DFT results

cubic PtSe₂O₆ (#205) by DFT-r2SCAN => nearest neighbours (Se–O) 1.73 Å, nearest neighbours (Pt–O) 2.00 Å
monoclinic C₈H₁₈Cl₃FeN₂O₆ (#5) by r²SCAN+U+rVV10 => net moment 0.13 μB/atom
TlAg3Cl2F6 (C2/m) by DFT-r2SCAN => largest spin moment within a sphere 0.34 μB, best other order less best altermagnet -33 meV per magnetic atom
Ca5Zn2Sn5 (Immm) by DFT-r2SCAN => interband ε2 (0.5 eV) 33, interband ε2 (0.75 eV) 19, interband ε2 (1 eV) 13, interband ε2 (1.25 eV) 15, interband ε2 (1.5 eV) 18, interband ε2 (2 eV) 21
Ba4PtO (Cmcm) by DFT-r2SCAN => shear modulus 7.4 GPa, Young's modulus 19.3 GPa, Poisson ratio 0.30, density 4.68 g/cm³, hydrostatic bulk modulus 15.2 GPa, universal anisotropy index 1.0
orthorhombic manganese trifluoride (#55) by r²SCAN+U => mean spins with what they induce (Mn) 4 μB
tetragonal TaRu₂Ge (#139) by DFT-r2SCAN => unscreened plasma energy of free electrons 4.35 eV, least unscreened plasma energy over polarisations 2.16 eV, lowest plasmon 22.37 eV, sunlight absorbed by an opaque piece 47 %, daylight through a 10 nm film 17 %, width of hyperbolic range 0.69 eV
tetragonal AgSrTeF (#129) by DFT-r2SCAN => elastic constant (C11) 95.2 GPa, elastic constant (C12) 29.3 GPa, elastic constant (C13) 39.9 GPa, elastic constant (C33) 61.3 GPa, elastic constant (C44) 26.2 GPa, elastic constant (C66) 20.5 GPa
monoclinic Au₃PtIr₂La₆ (#12) by DFT-r2SCAN => volume 28.2 Å³/atom
Li2Ag4InGa (P4/mmm) by DFT-r2SCAN => plasma frequency 7.72 eV, rms Fermi velocity 12.1 ×10⁵ m/s, resistivity times mean free path 10.3 ×10⁻¹⁶ Ω m², lowest plasma frequency 7.40 eV, highest plasma frequency 7.88 eV, resistivity times mean free path along best axis 9.80 ×10⁻¹⁶ Ω m²
BaCdAsF (P4/nmm) by DFT-r2SCAN => gap slope with pressure -2.9 meV/GPa, calculated gap slope with log volume 0.14 eV, calculated least direct gap slope with log volume 0.14 eV, hydrostatic bulk modulus 48.5 GPa
orthorhombic SnCuY₂ (#38) by DFT-r2SCAN => colour CIELAB (L*) 75, colour CIELAB (a*) -1, colour CIELAB (b*) 15, colour CIELAB (C*) 15
triclinic C₁₂H₉NO₄S₂ (#2) by r²SCAN+rVV10 => electron mass (at 10° from [011]) 2.3 m_e, electron mass (at 4° from [1−11]) 4.7 m_e, electron mass (at 20° from the normal to the bc plane) 9.8 m_e
tetragonal WV₂O₆ (#136) by r²SCAN+U => hole mass (in the ab plane) 3.9 m_e, hole mass (along c) 16 m_e
Mg2TaPt9 (P4/mmm) by DFT-r2SCAN => mean Bader basin volume (Mg) 5.0 Å³, mean Bader basin volume (Ta) 11.4 Å³, mean Bader basin volume (Pt) 18.0 Å³
tetragonal Nb₂ScYGe₂ (#99) by DFT-r2SCAN => states at the Fermi level per eV per atom of its element (Y 4d) 0.45, states at the Fermi level per eV per atom of its element (Sc 3d) 0.50, states at the Fermi level per eV per atom of its element (Nb 4d) 0.46, states at the Fermi level per eV per atom of its element (Ge 4s) 0.006, states at the Fermi level per eV per atom of its element (Ge 4p) 0.074
trigonal HgLa₂I₆ (#162) by r²SCAN+rVV10 => calculated band gap 1.97 eV
hexagonal SnMnTi (#194) by DFT-r2SCAN => quadrupole coupling size (Mn) 24.1 MHz, highest NQR line (Mn) 7.22 MHz, field gradient Vzz (Sn) 10.5 ×10²¹ V/m², field gradient's asymmetry (Sn) 0.00
orthorhombic LiBS₃ (#62) by DFT-r2SCAN => mean Bader basin volume (Li) 3.6 Å³, mean Bader basin volume (B) 3.9 Å³, mean Bader basin volume (S) 24.3 Å³
Y4Mg5Ag (C2/m) by DFT-r2SCAN => plasma frequency 2.93 eV, rms Fermi velocity 3.44 ×10⁵ m/s, resistivity times mean free path 22.2 ×10⁻¹⁶ Ω m², lowest plasma frequency 2.51 eV, highest plasma frequency 3.41 eV, resistivity times mean free path along best axis 18.1 ×10⁻¹⁶ Ω m²
monoclinic In₂Li₂SiS₆ (#9) by DFT-r2SCAN => field gradient Vzz (Si) 0.35 ×10²¹ V/m², field gradient's asymmetry (Si) 0.56
monoclinic Be₃(PO₄)₂·2H₂O (#15) by r²SCAN shifted to the HSE06 gap => refractive index at long wavelengths 1.55, electronic permittivity 2.40, refractive index at 589 nm 1.56, birefringence at long wavelengths 0.021, birefringence at 589 nm 0.021, Abbe number 97
rhombohedral Re₁₃Ce₈B₁₂ (#166) by DFT-r2SCAN => mean Bader charge (Ce) 1.26 e, mean Bader charge (Re) -0.26 e, mean Bader charge (B) -0.56 e
monoclinic NpTlSe₂Cl (#11) by r²SCAN+rVV10 => mean electron mass 8.40 m_e
trigonal Nb₃TiLaBa₄O₁₅ (#156) by DFT-HSE06 => calculated band gap 4.17 eV
Ba3AgSi2O8 (C2/m) by DFT-r2SCAN => electron mass (along b) 3.4 m_e, electron mass (at 14° from [101]) 3.5 m_e, electron mass (at 21° from c) 28 m_e
BaIn2PaCl8 (Pmmm) by r²SCAN+rVV10 => distance to the next valence band of its spin 0.63 eV
orthorhombic MgK₂S₂ (#72) by r²SCAN + SOC => r2SCAN gap with the coupling 3.55 eV
tetragonal PaFr₃F₈ (#139) by DFT-r2SCAN => field gradient Vzz (Pa) 0.164 ×10²¹ V/m², field gradient's asymmetry (Pa) 0.00, field gradient Vzz (F) 5.07 ×10²¹ V/m², field gradient's asymmetry (F) 0.04
trigonal CrTeBr (#156) by r²SCAN+rVV10 shifted to the HSE06 gap => calculated onset above band gap 1.21 eV, onset of direct absorption at 10 per μm 2.33 eV, direct absorption at 589 nm 0.00 per μm, efficiency of an ideal solar cell 0.5 μm thick by direct absorption 6.4 %
ZrZnPN (R-3m) by DFT-r2SCAN => electrons per atom (filled shells, N 2p) 4.1, band centre from the valence band top (filled shells, N 2p) -4.09 eV
tetragonal NbZr₂HfO (#123) by DFT-r2SCAN => volume 17.9 Å³/atom